Calculated properties

1. amorphous Si3N4 with 4.3 F and 4.3 NH per nm², surface N atom (bonded to H and Si, and to O of the adsorbate; 0.1 Å below the adsorbate-free surface's top heavy atom) beside reacted O2 (split into O (on N) and O (on Si)), coverage 0.86 per nm²: r²SCAN+rVV10 (remark: one small patch, and a learned potential made the glass; the surface is metastable, as it has a lower form; other products may be lower) bond length N-H 1.02 Å, bond length N-Si 1.74 Å, bond length N-O (to the adsorbate) 1.33 Å
2. 6-atom Ti cluster on the bare, p(2×2)-reconstructed Si(100) surface with buckled dimers, lowest total energy among the structures sampled, no cluster-surface reaction: HSE06+D3(BJ)//r²SCAN+rVV10 (remark: the same calculation in r2SCAN+rVV10 missed its lab check; an atom lies within the surface; the intact adatom is only metastable; a larger cell may hold a lower, longer shape; rests on an intact structure that is metastable against reacting with the surface; the program warned about an electronic state; the flat form isn't level) binding energy per atom against isolated adatoms (positive if bound) 0.16 eV
3. H atom on the mixed Co/Si-terminated CoSi(100) surface bearing 6.8 CH3/nm², in-plane cell area 1.17 nm²: r²SCAN+rVV10//rev-vdW-DF2 (remark: the same calculation in rev-vdW-DF2 missed its lab check on clean surfaces; the slab's lower magnetic state isn't used) formation energy (against H2(g)) -0.35 eV, change in adsorption energy from the clean surface (positive if weaker) -0.07 eV
4. amorphous In-Ga-Zn-O (In:Ga:Zn = 3:2:1), O atom (of a hydroxyl; neighbours Ga at 1.96 Å (which has 5 O), Ga at 1.98 Å (3 O), In at 2.42 Å (5 O); H at 1.019 Å; 1.02 Å from the defect) at interstitial H (charge -1; as a hydroxyl; nearest metals Ga at 2.3 Å, In at 2.5 Å, Ga at 2.5 Å, In at 2.6 Å and In at 2.9 Å): r2SCAN (remark: such values missed their lab check; a learned potential made the glass; metals trap two of the electrons, and in HSE06 such forms are almost never as stable as charge +1; includes a lasting rearrangement of the glass) quadrupole coupling C_Q of ¹⁷O -3.32 MHz, field-gradient asymmetry η 0.66